First-principles data

| Formula | Symmetry | System | Functional | Remark | Result |
|---|---|---|---|---|---|
| NH₂/NH-covered β-Si₃N₄(0001) (6.0/6.0 per nm²) after addition of HCl at 0.7 per nm² | - | recoil ejection of Si(NH3) from the surface, recoil group: whole Si(NH₃), direction: outward normal, Si-N bonds to surface: 3, depth of group's Si below highest atom: 2.70 Å, cell: 1.50 nm², temperature: 0 K | r2SCAN | - | mean Si-N bond length between it and the substrate before the kick 1.70 Å; Si-N bond length within the group before the kick 1.84 Å; mean N-H bond length within the group before the kick 1.04 Å; total QTAIM charge of the group prior to recoil 3.04 e; pre-recoil Bader charge QB of the Si that receives the kick 3.07 e; average Bader charge on the bonded N neighbours prior to recoil -2.21 e |
| pristine TiN(100) surface | - | reaction WCl5 → WCl4* + Cl* (dissociative adsorption), 1.16 nm² simulation cell | RPBE//r2SCAN+rVV10 | not checked against measurements; its electronic state is in doubt | E_ads before reaction (negative = bound) -3.22 eV |
| zircon (ZrSiO₄) | - | oxygen divacancy (VO–VO), charge +1, spin 1/2, about C2v symmetry, nucleus: Zr with 6 O at 2.11 to 2.23 Å, 2.95 Å from the atom with the most spin | PBEsol on HSE06 geometries | - | spin density integrated over the atom's Voronoi cell 0.162 electrons |
| (112̄0) surface of α-AlF₃ | - | reaction Al(NMe2)3* → Al vacancy + Al(NMe2)3(g) at a top Al atom (originally bonded to 5 F), in-plane supercell area: 1.39 nm2 | RPBE//r2SCAN+rVV10 | not checked against measurements; a state may be metastable | E_des of the etch product 0.34 eV |
| H* on Al-terminated RuAl(100) with I preadsorbed at a coverage of 3.7 nm⁻² | - | periodic surface cell of 1.07 square nanometres | rev-vdW-DF2 | - | net QTAIM charge on the adsorbate -0.34 e; work function change upon adsorption, ΔΦ -0.04 eV; ω_max of the adsorbate (harmonic) 1716 cm⁻¹ |
| Mg₃CdTe₄ | P4̄3m, #215 | Si interstitial (Siᵢ), ordered phase of the alloy | r2SCAN+rVV10 | the guest may have taken a host atom's site | Q_Bader(Si), q = +4 0.88 e |
| a Si dangling bond (backed by two Si and one O) near the interface of HfSiO4 on Si(001) | - | 0.7 Å into the Si from interface 1, the upper (001) face of Si against HfSiO4, total charge -1, reaction: Si-H → H in one of that atom's back bonds | r2SCAN | one path at one site in one model; a carrier stays in the bands, so the reacting atoms have another charge; the same calculation in HSE06 missed its lab check | forward reaction barrier 1.93 eV |
| O-vacancy–2F complex near the interface of an orthorhombic Hf₀.₅Zr₀.₅O₂(100) layer on amorphous Al₂O₃ | - | a-Al₂O₃ side of interface 1, d = 0.0 Å | r2SCAN | one site in one model; a metastable level in HSE06; the glass itself may hold the carrier; includes a wider rearrangement of the stack; involves a charge at which the stack's own anions bond to each other; the same calculation in HSE06 missed its lab check | trap level Et(+2/+1) referenced to EV of orthorhombic Hf₀.₅Zr₀.₅O₂ 0.71 eV |
| amorphous Si2N2O with 1.7 NH2, 3.4 OH and 3.4 NH per nm², after adsorbing 3.4 HF per nm² | - | removal of one surface atom as H2O(g), 1.18 nm² cell | HSE06//r2SCAN+rVV10 | not checked against measurements; a rebuilt layer, which a real surface needn't reach; an upper bound; one patch of a glass that a learned potential made; the starting surface has a lower form | minimum removal energy over the sites sampled, any ligands coming from the surface 1.13 eV |
| ZrC | Fm3̄m, #225 | vacancy-mediated Ir diffusion, replacing zirconium, with a zirconium-site vacancy as its partner | PBEsol on r2SCAN geometries | not checked against measurements | solute–vacancy binding energy (positive = attractive) 2.84 eV |
| monoclinic HfO₂ | P2₁/c, #14 | Al-Ta pair (AlHf–TaHf), minimum-energy configuration at every charge state | r2SCAN | the supercell may bias an open shell's anisotropy; not checked against measurements | lowest principal value of the defect elastic dipole, q = -1, Fermi energy at the valence-band maximum (expansion positive) -21.1 eV; intermediate principal value of the elastic dipole tensor (positive = expansive) for charge state -1, Fermi level at the VBM -3.9 eV; largest principal value of the elastic dipole tensor in charge state -1 with the Fermi level at the VBM (positive for lattice expansion) -2.2 eV |
| B-Nb2O5 | C2/c | Fe on Nb's site | DD-RSH-CAM | less sure for a partly filled d or f shell; this method missed its lab check | (2−/3−) defect level above the top of the valence band 4.36 eV; (2−/3−) defect level below the bottom of the conduction band 0.45 eV |
| rutile TiO2 | P42/mnm | F on O's site next to F on O's site, charge 0, spin 1, about C2 symmetry, nucleus: Ti with 6 O at 2.00 to 2.03 Å, with the most spin, mean of 2 alike | HSE06 | - | spin density integrated over the atom's Voronoi cell 0.715 electrons; integrated s spin density inside the atomic PAW sphere 0.007 electrons; site-projected net spin of p character (PAW sphere) 0.006 electrons; integrated d spin density inside the atomic PAW sphere 0.696 electrons |
| corundum (Al₂O₃) | - | Hf-H pair (Hf_Al–Hᵢ), total magnetization (μB): 0 for q = 0, 1 for q = -1 | DD-r2SCAN | such values missed their lab check | vertical emission energy for radiative capture of an electron by the defect in charge state 0 0.39 eV; vertical photoionization energy for electron emission from charge state -1 2.73 eV; vertical optical emission energy, defect to valence band, charge -1 before capture 7.42 eV; E_opt (vertical), hole photoionization to the valence band from charge 0 9.76 eV |
| bare Ru(0001) | - | band of the rock of CH3 bonded to Ga (the lower in wavenumber of 2 such; 3 modes per cell) at the reacting site after the step GaMe3 → GaMe2* + Me*, 1.0 nm² cell | rev-vdW-DF2 | such values missed their lab check in r2SCAN+rVV10; the product may have lower forms | mean harmonic wavenumber weighted by IR intensity 651 cm⁻¹ |
| In-Ga-Zn oxide (amorphous, 2:3:1 metal atomic ratio) | - | O atom (bonded to 1 In and 2 Ga; 2.71 Å from the defect) at an O vacancy holding one H (charge +1; as H on metal; the missing O was bonded to 2 Ga and 1 Zn; nearest metals Ga at 1.7 Å, Ga at 1.7 Å, Zn at 2.6 Å, Ga at 3.5 Å and Zn at 3.5 Å) | LAK on r2SCAN geometries | such values missed their lab check; a learned potential made the glass; includes a lasting rearrangement of the glass | C_Q(¹⁷O) 4.51 MHz |